Task: estimate the PBEsol + transition-state theory with r²SCAN vibrations result for cubic CoSi (cobalt monosilicide) in P213 (stoichiometric composition) (remark: the same calculation in r2SCAN missed its lab check on diffusion in compounds; a lower path may exist).
Answer: local Arrhenius slope −kB ∂ln D/∂(1/T) at 300 °C for net-transport, non-tracer D of whole formula units 4.28 eV, common logarithm of the net-transport formula-unit diffusivity (not a tracer diffusivity) in cm²/s at 100 °C -58.2, common logarithm of the net-transport formula-unit diffusivity (not a tracer diffusivity) in cm²/s at 300 °C -38.1 and common logarithm of the net-transport formula-unit diffusivity (not a tracer diffusivity) in cm²/s at 400 °C -32.5

Q: What does r²SCAN with semicore states give for an O atom (bonded to 2 Ga and 1 Zn at 1.82 to 2.04 Å) in a-GaZnO (Ga:Zn = 1:1) (defect-free quenched configuration #1) (remark: such values missed their lab check; a learned potential made the glass)?
A: The ¹⁷O NMR quadrupolar coupling parameter C_Q is 5.73 MHz.

Q: What does HSE06 give for the N_O defect in amorphous InGaZnO4 (at an O site with original In–O bond lengths of 2.05, 2.06 and 2.12 Å) (remark: a learned potential made the glass; not checked against measurements, and a related check on crystals missed; a single hole may be bound too weakly; one site in one model)?
A: The Ec − ε(0/-) is 0.61 eV and the ε(0/-) − Ev is 1.80 eV.

Task: estimate the ωB97M-V without VV10//ωB97X-D3(BJ) result for gaseous BH(NMe3) (name: hydrido(trimethylamine)boron) (remark: not checked against measurements; a ground state's spin is unsure).
Answer: mean static electronic polarisability 11.7 Å³

Task: estimate the r²SCAN with HSE06 band edges result for a Ti dopant on a Si site (Ti_Si) in β-trisilicon tetranitride in P63/m (remark: this method missed its lab check on levels).
Answer: zero-phonon energy for hole capture at a centre of charge -1 3.90 eV, E_rel (h⁺ capture at q = -1) 0.76 eV, average phonon energy for hole capture in charge state -1 103 meV, Huang–Rhys factor (lower bound) for hole capture in the -1 charge state 7.4, classical barrier for nonradiative hole capture in charge state -1 3.28 eV and photoluminescence linewidth at 300 K for recombination of a valence-band hole with the defect in charge state -1 0.67 eV

Q: What does harmonic transition-state theory on r²SCAN+rVV10//rev-vdW-DF2 give for the loss of one H atom from adsorbed CH2CO to the Ir(111) surface, leaving CHCO* and H* (remark: the same calculation in rev-vdW-DF2 missed its lab check on barriers)?
A: The log10(k1/s⁻¹), forward step, T = 200 °C is 10.1, the log10(k1/s⁻¹), forward step, T = 300 °C is 10.7, the log10(k1/s⁻¹), forward step, T = 400 °C is 11.2, the log10 kb (s⁻¹ per site, unit coverages) at 300 °C is 7.4 and the log10 of the reaction probability per gas-surface collision at 300 °C is 0.0.

Task: estimate the r²SCAN result for an In atom (with a share of the trapped electrons; neighbours O at 2.13, 2.17, 2.24 and 2.41 Å; nearest metal Zn at 2.53 Å; 2.88 Å from the defect) at interstitial H (charge -1; as a hydroxyl; nearest metals Zn at 2.6 Å, In at 2.7 Å, In at 2.7 Å, Zn at 2.9 Å and In at 2.9 Å) in amorphous mixed oxide of indium, gallium and zinc in the atomic proportions 2:1:2 (remark: a learned potential made the glass; it may ionize in a larger cell; metals trap two of the electrons, and in HSE06 such forms are almost never as stable as charge +1).
Answer: change in atomic-sphere s occupancy Δns (same atom, with the defect minus without) 0.16

Task: estimate the PBE0-D3(BJ) on r²SCAN+rVV10 geometries result for one NO molecule in amorphous Si40C44H60 (SiC:H, [H] = 42 at.%) (at the diffusion-path bottleneck for a single cell, surrounding ring of 9 Si and 9 C, nearest atom of the undisturbed glass 1.84 Å from the centre, closest gas–glass pair N–H at 1.84 Å) (remark: not checked against measurements; the glass is a bond-switching model; the search can miss sites where the gas takes an electron or reacts; for the intact gas, which may also react with the glass).
Answer: permeation activation energy EP (maximum along the most favorable pathway through the glass, measured from the free gas) 1.40 eV and migration barrier from the lowest-energy site to the highest saddle point on the most favorable path through the glass 1.71 eV

Q: What does r²SCAN+rVV10 give for a Cl atom (in Cl4Mo; bonded to Mo, and to 2 Cu of the surface; one of 2 alike) of the adsorbed product of the step MoCl5 → MoCl4* + Cl* on bare Cu(111) (coverage 1.14 per nm²) (remark: the product may have lower forms)?
A: The interatomic distance between bonded Cl and Mo atoms is 2.47 Å, the distance from Cl to the nearest surface Cu atom is 2.45 Å, the longest Cl–Cu bond length to the surface is 2.60 Å and the height z (z = 0 at the top heavy atom of the adsorbate-free surface) is 2.2 Å.

Q: What does harmonic transition-state theory on RPBE//rev-vdW-DF2 give for the dissociation of SiClI3* into SiClI2* and I* on the Si-terminated TiSi(210) surface (lattice parameters b < c < a) (remark: an adsorbate has partly split; it probably has a faster way to split)?
A: The log10(k1/s⁻¹), forward step, T = 200 °C is 9.0, the log10(k1/s⁻¹), forward step, T = 300 °C is 9.6 and the log10(k1/s⁻¹), forward step, T = 400 °C is 10.0.

Task: estimate the r²SCAN+rVV10 result for MoO2Cl2 adsorbed on a full inhibitor layer of 3-hexyne (bound by hexyne → C6H9* + ½ H2; 3.2 per nm²) on clean (0001) surface of ruthenium (1.57 nm² surface unit cell).
Answer: closest approach of the molecule's O to any inhibitor H atom 2.49 Å, h(Mo) of the precursor above the uppermost heavy atom of the unperturbed layer 2.2 Å and net QTAIM (Bader) charge of the adsorbed species -0.38 e

Task: estimate the B2GP-PLYP-D3(BJ)//ωB97X-D3(BJ) result for the gas-phase dissociation InH(OtBu) → InH + OtBu (remark: not checked against measurements).
Answer: bond strength (BDE, 0 K) 2.00 eV